Calculated properties

Crystal  Symmetry  System  Theory  Remark  Result
Ir3Se8  #148  (02-21) facet  PET-MAD  -  MLIP molecular adsorption energy of H2 (MLIP-relaxed structures) -0.26 eV
Sr3Fe2O7  I4/mmm  -  r2SCAN+U  -  modulus of elasticity in shear 81 GPa; Young's modulus E 203 GPa
Ca2AuZn5  Cmcm  (150) surface  DFT (r2SCAN)  -  specific surface energy 0.88 J/m^2
CdAsP  P41212  -  r2SCAN+rVV10  -  total magnetic moment per atom 0.00 μ_B/atom
CaRhSb  #62  -  r2SCAN+rVV10  -  formation energy from the elements -0.90 eV atom⁻¹
LuZr5Ge4  #83  -  DFT (r2SCAN)  -  ρ 7.70 g/cc; signed distance to the hull of all other phases (positive above) 40 meV per atom; E_coh 5.68 eV atom⁻¹; DOS at E_F 0.67 per eV per atom
DySeF  #62  start: r²SCAN  G0W0 from r2SCAN  4f levels left out  G0W0-corrected r2SCAN minimum direct band gap 5.17 eV; energy difference between the lowest direct and fundamental quasiparticle gaps (G₀W₀, r²SCAN starting point) 0.40 eV
RuPt8Ga7Sn8  #216  -  DFT (r2SCAN)  -  incompressibility 120 GPa
Sc6O  #148  (11-23) facet  r2SCAN+rVV10  -  specific surface energy 1.42 J/m^2
Ca4Ta2O9  #165  (0001) facet  G0W0 from r2SCAN, with the vacuum from r2SCAN  -  IP (G0W0) 5.23 eV; E_vac − E_CBM (G_0W_0) -1.81 eV
LaIn5  #65  -  r2SCAN+rVV10  -  ρ 7.53 g/cc; signed distance to the hull of all other phases (positive above) 42 meV per atom; E_coh 3.28 eV atom⁻¹; DOS at E_F 0.36 per eV per atom
Ba8Ag7CuTe8F8  #119  -  r2SCAN+rVV10  -  ρ 6.60 g/cc; signed distance to the hull of all other phases (positive above) 5 meV per atom; E_coh 4.41 eV atom⁻¹
CaMg4Zn  #194  -  DFT (r2SCAN)  -  incompressibility 38 GPa
Mn5Si4O14  P-1  -  r2SCAN+U  -  volume per atom 12.7 A^3/atom
Hg3Cd8OsTe12  P1  -  r2SCAN+rVV10  -  total magnetic moment per atom 0.00 μ_B/atom
HfBe5  #191  -  DFT (r2SCAN)  -  total magnetic moment per atom 0.00 μ_B/atom
Fe5Ga  #65  (021) facet  DFT (r2SCAN)  -  work function 3.91 eV
HgC4N2H4Br2  #12  -  r2SCAN+D4  -  formation energy from the elements -0.10 eV atom⁻¹
InAl2N3  #36  -  r2SCAN, without spin-orbit coupling, averaged at 300 K, over all directions  -  average effective mass of holes 1.62 m_e
Na3Fe5O9  #15  -  r2SCAN+U  -  ρ 3.81 g/cc; signed distance to the hull of all other phases (positive above) 10 meV per atom
Y5Te7  #12  -  r2SCAN+rVV10  -  volume per atom 33.3 A^3/atom
CuZn3Ni36O40  #2  -  r2SCANh  -  formation energy from the elements -1.47 eV atom⁻¹
Ag5In2  #66  -  DFT (r2SCAN)  -  total magnetic moment per atom 0.00 μ_B/atom
In2AlP3  #119  (101) facet  DFT (r2SCAN)  may be polar  specific surface energy 1.08 J/m^2